{"formula": "Sc3Cu3Se4S2", "sg": "Cm", "xc": "DFT-HSE06", "elastic Debye temperature [K]": 314.3}
{"formula": "La4As3N", "sg": "Pm-3m", "xc": "DFT-PBEsol", "elastic Debye temperature [K]": 300.3}
{"formula": "AlB2PAs2", "sg": "Imm2", "xc": "PET-OMat-S+D3(BJ) (machine-learned potential)", "elastic Debye temperature [K]": 591.4}
{"formula": "RhMo5Nb6", "sg": "Immm", "xc": "DFT-PBEsol", "elastic Debye temperature [K]": 414.9}
{"formula": "Ni3Fr2Te4", "sg": "Fmmm", "xc": "DFT-PBEsol", "elastic Debye temperature [K]": 125.3}
{"formula": "KRbAg2O4", "sg": "Amm2", "xc": "DFT-r2SCAN", "elastic Debye temperature [K]": 229.1}
{"formula": "Nb3Ti3Zr", "sg": "P2_1/m", "xc": "DFT-PBEsol", "elastic Debye temperature [K]": 241.0}
{"formula": "RuZr6Se2", "sg": "P-62m", "xc": "DFT-HSE06", "elastic Debye temperature [K]": 366.1}
{"formula": "In2Au2Mg3Ge2", "sg": "Cm", "xc": "MACE-MPA-0 (machine-learned potential)", "elastic Debye temperature [K]": 143.2}
{"formula": "SrRbCl3", "sg": "Pnma", "xc": "DFT-PBEsol", "elastic Debye temperature [K]": 177.9}
{"formula": "ScYGe2", "sg": "Pmc2_1", "xc": "DFT-PBEsol", "elastic Debye temperature [K]": 401.0}
{"formula": "Ti5SiCN3", "sg": "Imm2", "xc": "PET-MAD-S 1.6 (machine-learned potential)", "elastic Debye temperature [K]": 800.5}
{"formula": "NiCu2Al", "sg": "I-4m2", "xc": "DFT-PBEsol", "elastic Debye temperature [K]": 417.6}
{"formula": "Ga3SiCN3", "sg": "Pm", "xc": "DFT-r2SCAN", "elastic Debye temperature [K]": 724.1}
{"formula": "GaIn2NSb2", "sg": "P3m1", "xc": "DFT-PBEsol", "elastic Debye temperature [K]": 212.8}
{"formula": "Co5Mo3", "sg": "Cmmm", "xc": "PET-OMat-S (machine-learned potential)", "elastic Debye temperature [K]": 475.1}
{"formula": "Ba2SrTaO6", "sg": "C2/m", "xc": "DFT-PBEsol", "elastic Debye temperature [K]": 306.9}
{"formula": "Al3InP2As2", "sg": "Cm", "xc": "DFT-PBEsol", "elastic Debye temperature [K]": 378.2}
{"formula": "Pt4PdYb", "sg": "Cmmm", "xc": "SevenNet-0 (machine-learned potential)", "elastic Debye temperature [K]": 226.7}
{"formula": "Cu3KRb2AsP", "sg": "R3m", "xc": "DFT-HSE06", "elastic Debye temperature [K]": 156.8}
{"formula": "Y3Mg2Ga", "sg": "C2/m", "xc": "DFT-PBEsol", "elastic Debye temperature [K]": 299.2}
{"formula": "AlPd2Sr", "sg": "R-3m", "xc": "DFT-PBEsol", "elastic Debye temperature [K]": 249.2}
{"formula": "PbLa5SiO12", "sg": "C2", "xc": "MACE-MPA-0 (machine-learned potential)", "elastic Debye temperature [K]": 362.8}
{"formula": "GaFe4WV2", "sg": "Pmmm", "xc": "PET-OMat-S (machine-learned potential)", "elastic Debye temperature [K]": 367.0}